Simulation summary

cesium hexafluorohafnate (No. 225)
functional: DFT-PBEsol
static dielectric constant: 8.1

In2AlBP4 (No. 121)
functional: r2SCAN+D3(BJ)
static dielectric constant: 11.9

AgSc2AsSe2 (No. 119), uniaxial [100] strain of +3%
functional: DFT (r2SCAN)
static dielectric constant: 10.2

Mg4Si3GeN8 (No. 1), uniaxial [010] strain of +2.4%, laterally clamped
functional: DFT (r2SCAN)
static dielectric constant: 8.7

NaIrSe2 (P-3m1)
functional: DFT-PBEsol
remark: doubtful
static dielectric constant: 14.7

La4N2S3 (No. 15), uniaxial [010] strain of +3%
functional: DFT (r2SCAN)
static dielectric constant: 21.1

RbHS (Cmcm), -1% biaxial strain in the (001) plane
functional: DFT-PBEsol
static dielectric constant: 6.3

MgGa2Se2Te2 (No. 1)
functional: DFT-PBEsol
static dielectric constant: 11.1